Calculations on the etch step (*O)Si(OH)3 + HF(g) → *OH + SiF(OH)3(g) (HF breaking the last Si-O back bond; once the site has reacted with 1 H2O) on α-quartz SiO₂(0001) surface with 9.7 geminal OH groups per nm² (1.44 nm² slab model) with r²SCAN+rVV10 (remark: this method missed its lab check on barriers) yield an E_act (adsorbed reactants → TS) of 1.08 eV, a transition-state energy relative to the separated reactants of 0.73 eV, a backward barrier from the surface-bound products of 1.47 eV and a max(E_later − E_earlier) over all pairs of states on the reaction pathway, desorption included of 1.21 eV.